Simulation summary

A neutral O vacancy (V_{O}) (site 2 of 2) in orthorhombic SnO2 (#65) (under -2.4% of biaxial strain in the (110) plane, 24-atom cell) was studied in PBE, where its mean outward NN displacement Δr around the defect equals -0.071 Å and its maximum host-atom displacement Δr_max equals 0.157 Å.